DFT results

| Formula | Symmetry | Case | measured | Functional | Index of refraction at 589 nm (excitons included) |
|---|---|---|---|---|---|
| BeZnO₂ | I4̄2d | - | - | HSE06+BSE | 1.960 |
| Ca₄ZnO₅ | I4 | sheared by +3.6% between the [001] and [110] axes | - | HSE06+BSE | 2.048 |
| Y2ScAlO6 | C2/m | - | - | HSE06+BSE | 2.146 |
| zincblende aluminum phosphide | - | uniaxial [110] strain of +2% | unstrained AlP (zincblende, F-43m): refractive index 3.027 (300 K) | HSE06+BSE | 3.112 |
| cubic barium fluoride | Fm3̄m | - | refractive index 1.47 (nominal over transparency range) | HSE06+BSE | 1.601 |
| Sr2SeH2 | P-3m1 | - | - | HSE06+BSE | 2.351 |
| RbK₂NaBr₄ | P2/m | (001) plane strained biaxially by +3%, remaining dimensions unchanged | - | HSE06+BSE | 1.816 |
| BaSrZnO₂Br₂ | Cm | - | - | HSE06+BSE | 2.067 |
| BeZn₃S₄ | P4̄3m | - | - | HSE06+BSE | 2.548 |
| Lu₂O₃ (lutetia) | C2/m | - | Lu2O3 (Ia-3): refractive index 1.9 | HSE06+BSE | 2.109 |
| ordered Sr₀.₅Ca₀.₅O | R3̄m | - | - | G0W0+BSE | 2.006 |
| PbBiO2Br | I4mm | - | - | HSE06+BSE | 2.745 |
| KRbAl₂Se₄ | Pm | keeping the KRbAl₂S₄ lattice | - | G0W0+BSE | 2.058 |
| LiNbO3-type magnesium metastannate | - | - | - | HSE06+BSE | 2.014 |
| BeMg3S4 | P-43m | - | - | HSE06+BSE | 2.272 |
| CsMgBeBr₅ | P1 | keeping the CsMgBeCl₅ lattice | - | HSE06+BSE | 1.928 |